Computed values

* NiPtCu8 (P4/m), +0.8% biaxial strain in the (001) plane: hybrid DFT (HSE06) strain energy 0.578 meV per atom, direction-averaged in-plane stress σ_ip (positive for tension) 1.042 GPa
* YSF (P4/nmm): HSE06+BSE ground-state direct-exciton binding energy 0.551 eV, refractive index at λ = 589 nm from the Bethe–Salpeter equation 2.457